We ran r2SCAN on Nb2GeB [P63/mmc] and found that its formation energy from the elements is -0.58 eV/atom.
We ran r2SCAN on Pd7InP2Te2 [I4/mmm] and found that its closest Pd–P contact distance is 2.31 Å, its closest Pd–Te contact distance is 2.72 Å and its closest Pd–In contact distance is 2.78 Å.
When Sb2AsP [Cm] is calculated with r2SCAN+rVV10, the volume is 26.4 Å³/atom.
When Ca4ScIn5 [P4/mmm] is calculated with r2SCAN, the main component Vzz of the EFG tensor at Sc is 1.72 ×10²¹ V/m², the EFG asymmetry parameter η at the Sc site is 0.00, the absolute value of eQV_zz/h at the scandium nucleus is 9.14 MHz and the highest pure quadrupole resonance frequency of scandium is 1.96 MHz.
We ran r2SCAN on YNiRu2C [P4/mmm] and found that its single-crystal elastic constant C11 is 388 GPa, its single-crystal elastic constant C12 is 146 GPa, its single-crystal elastic constant C13 is 129 GPa, its single-crystal elastic constant C33 is 307 GPa, its single-crystal elastic constant C44 is 85.8 GPa and its single-crystal elastic constant C66 is 107 GPa.
We ran r2SCAN on Pt3Cu2 [R-3m] and found that its real permittivity ε′ at 633 nm is -14 and its absorptive part ε2 of the complex permittivity for 633 nm light is 17.
We ran r2SCAN on Y2Pt3AgGa4 [P-4m2] and found that its single-crystal elastic constant C11 is 153 GPa, its single-crystal elastic constant C12 is 106 GPa, its single-crystal elastic constant C13 is 117 GPa, its single-crystal elastic constant C33 is 174 GPa, its single-crystal elastic constant C44 is 39.2 GPa and its single-crystal elastic constant C66 is 26.2 GPa.
When C30H28Cu2N6O12 [P-1] is calculated with r2SCAN+rVV10, the site-averaged Cu spin moment (incl. induced contributions) is 1 Bohr magnetons.
We ran r2SCAN+rVV10 on LaTe2 [Immm] and found that its occupied Te 5p band centre relative to the VBM is -2.02 eV.
We ran r2SCAN on Ba2Ag2Au3 [Cmcm] and found that its average net Bader charge per Ba atom is 1.34 e, its average net Bader charge per Ag atom is -0.16 e and its average net Bader charge per Au atom is -0.78 e.
We ran r2SCAN on Ba2GaGe3 [Fmmm] and found that its theoretical energy band gap is 0.00 eV.
We ran r2SCAN on CaAg4F6 [P1] and found that its elastic shear modulus is 9.1 GPa, its Young's modulus E is 26.1 GPa, its Poisson's ratio ν is 0.44, its theoretical density is 6.16 g/cm3, its hydrostatic bulk modulus is 65.1 GPa and its universal anisotropy factor AU is 9.4.
When KP [P212121] is calculated with r2SCAN+rVV10, the single-crystal elastic constant C11 is 52.5 GPa, the single-crystal elastic constant C12 is 14.1 GPa, the single-crystal elastic constant C13 is 16.1 GPa, the single-crystal elastic constant C22 is 38.8 GPa, the single-crystal elastic constant C23 is 11.2 GPa and the single-crystal elastic constant C33 is 38.1 GPa.
When Sr2CoH5 [I4mm] is calculated with r2SCAN, the formation energy from the elements is -0.53 eV/atom.
We ran HSE06 on Bi2CoSnO6 [P21/c] and found that its theoretical energy band gap is 3.79 eV.
We ran r2SCAN+rVV10 on Mg2P2Se6 [R-3] and found that its main component Vzz of the EFG tensor at Mg is -0.21 ×10²¹ V/m², its EFG asymmetry parameter η at the Mg site is 0.00, its absolute value of eQV_zz/h at the magnesium nucleus is 1.01 MHz, its highest pure quadrupole resonance frequency of magnesium is 0.303 MHz, its main component Vzz of the EFG tensor at P is -0.122 ×10²¹ V/m² and its EFG asymmetry parameter η at the P site is 0.00.